Formula	Space group	Method	Result
Ti5MnAl2	I4/mmm	r2SCAN meta-GGA	bare Drude plasma energy 2.96 eV; minimum unscreened plasma energy over polarizations 2.18 eV; position of the lowest plasmon resonance 16.42 eV; solar absorptance of an opaque sample 43 %; visible light transmittance of a 10 nm film 18 %; width of the energy range where the principal components of Re ε differ in sign 0.00 eV
AcNiSi3	I4mm	r2SCAN meta-GGA	bare Drude plasma energy 4.68 eV; minimum unscreened plasma energy over polarizations 2.42 eV; position of the lowest plasmon resonance 15.18 eV; solar absorptance of an opaque sample 42 %; visible light transmittance of a 10 nm film 18 %; width of the energy range where the principal components of Re ε differ in sign 0.00 eV
ScCu4ZnGa2	R-3m	r2SCAN meta-GGA	bare Drude plasma energy 6.44 eV; minimum unscreened plasma energy over polarizations 6.30 eV; position of the lowest plasmon resonance 14.12 eV; localized surface plasmon resonance quality factor −ε_1/ε_2 at 633 nm 0.58; solar absorptance of an opaque sample 34 %; visible light transmittance of a 10 nm film 34 %
Zr5Al	Cm	r2SCAN meta-GGA	bare Drude plasma energy 2.56 eV; minimum unscreened plasma energy over polarizations 1.77 eV; position of the lowest plasmon resonance 16.39 eV; localized surface plasmon resonance quality factor −ε_1/ε_2 at 633 nm 0.11; solar absorptance of an opaque sample 38 %; visible light transmittance of a 10 nm film 20 %
ScPd2Si3	C2/m	r2SCAN meta-GGA	bare Drude plasma energy 3.88 eV; minimum unscreened plasma energy over polarizations 2.81 eV; position of the lowest plasmon resonance 17.83 eV; solar absorptance of an opaque sample 45 %; visible light transmittance of a 10 nm film 26 %; width of the energy range where the principal components of Re ε differ in sign 0.00 eV
PtAs	P-3m1	r2SCAN meta-GGA	bare Drude plasma energy 6.89 eV; minimum unscreened plasma energy over polarizations 5.85 eV; position of the lowest plasmon resonance 16.42 eV; localized surface plasmon resonance quality factor −ε_1/ε_2 at 633 nm 0.01; solar absorptance of an opaque sample 33 %; visible light transmittance of a 10 nm film 19 %
BiSn5Se6	C2/m	r²SCAN+rVV10	bare Drude plasma energy 3.46 eV; minimum unscreened plasma energy over polarizations 2.65 eV; position of the lowest plasmon resonance 15.45 eV; solar absorptance of an opaque sample 40 %; visible light transmittance of a 10 nm film 9 %; width of the energy range where the principal components of Re ε differ in sign 0.00 eV
Y3Ni2	Cmmm	r2SCAN meta-GGA	bare Drude plasma energy 3.42 eV; minimum unscreened plasma energy over polarizations 2.71 eV; position of the lowest plasmon resonance 12.26 eV; localized surface plasmon resonance quality factor −ε_1/ε_2 at 633 nm 0.26; solar absorptance of an opaque sample 41 %; visible light transmittance of a 10 nm film 27 %
LaYCo4B4	P4/mmm	r2SCAN meta-GGA	bare Drude plasma energy 3.37 eV; minimum unscreened plasma energy over polarizations 3.16 eV; position of the lowest plasmon resonance 14.24 eV; solar absorptance of an opaque sample 47 %; visible light transmittance of a 10 nm film 30 %; width of the energy range where the principal components of Re ε differ in sign 0.00 eV
HfPt7Ge2	I4/mmm	r2SCAN meta-GGA	bare Drude plasma energy 4.26 eV; minimum unscreened plasma energy over polarizations 3.87 eV; position of the lowest plasmon resonance 21.15 eV; solar absorptance of an opaque sample 44 %; visible light transmittance of a 10 nm film 14 %; width of the energy range where the principal components of Re ε differ in sign 0.00 eV
La2NiAuZn	P21/m	r2SCAN meta-GGA	bare Drude plasma energy 3.01 eV; minimum unscreened plasma energy over polarizations 2.48 eV; position of the lowest plasmon resonance 11.81 eV; localized surface plasmon resonance quality factor −ε_1/ε_2 at 633 nm 0.16; solar absorptance of an opaque sample 39 %; visible light transmittance of a 10 nm film 26 %
CuAu7	Fm-3m	r2SCAN meta-GGA	bare Drude plasma energy 8.34 eV; position of the lowest plasmon resonance 23.05 eV; localized surface plasmon resonance quality factor −ε_1/ε_2 at 633 nm 2.8; solar absorptance of an opaque sample 21 %; visible light transmittance of a 10 nm film 52 %; mean imaginary dielectric constant ε₂ due to interband transitions at wavelengths of 800 to 2500 nm 3.3